| compound | symmetry | method | result |
|---|---|---|---|
| Eu3TaO6 | R-3 | r²SCAN | states at the Fermi level per eV per atom of its element (Eu 5d) 0.039; states at the Fermi level per eV per atom of its element (Eu 4f) 3.64; states at the Fermi level per eV per atom of its element (Ta 5d) 0.035; states at the Fermi level per eV per atom of its element (O 2p) 0.059 |
| monoclinic TlSbBr<sub>4</sub> | C2/c | HSE | computed least direct gap 2.96 eV; computed band gap with spin-orbit coupling 2.83 eV; computed least direct gap with spin-orbit coupling 2.85 eV |
| MnSeO4 | Pmn21 | r2SCAN+U shifted to the HSE06 gap | refractive index at 589 nm (along a) 1.81; refractive index at 589 nm (along b) 1.87; refractive index at 589 nm (along c) 1.87 |
| Gd3MoO7 | P212121 | HSE | computed band gap 2.0 eV |